C24H20FeN10O2 in P-1 was studied in r²SCAN+rVV10 shifted to the HSE06 gap, where its optical absorption edge at 10 μm⁻¹ (direct transitions only) equals 1.92 eV and its ideal solar cell efficiency for a 0.5 μm thick absorber with direct absorption only equals 10.2 %.

Ir5NbMg2B2 in P4/mbm was studied in r²SCAN, where its R at λ = 450 nm equals 48 %, its R at λ = 550 nm equals 48 %, its R at λ = 633 nm equals 50 % and its R at λ = 650 nm equals 50 %.

ZnCa2BaO4 in Cmcm was studied in HSE, where its calculated minimum direct band gap equals 4.82 eV and its calculated band gap with SOC equals 4.71 eV.

TmLa2Tl3S6 in C2/m was studied in r²SCAN+rVV10, where its hole effective mass m_h* normal to the (001) plane equals 0.25 m_e, its hole effective mass along a equals 0.61 m_e and its m_h* along b equals 0.62 m_e.